{"compound": "m-hafnium dioxide", "system": "Si–Nb complex (Si_Hf–Nb_Hf), charge 0, spin 1/2, about C1 symmetry, nucleus: Nb with 7 O at 2.01 to 2.27 Å, part of the defect and with the most spin", "method": "DD-PBE0 on HSE06 geometries", "remark": "transition-metal guests' couplings missed their lab check; the orbital term is left out, and may be large", "anisotropic hyperfine constant b of ⁹³Nb (A∥ = a + 2b) [MHz]": -105}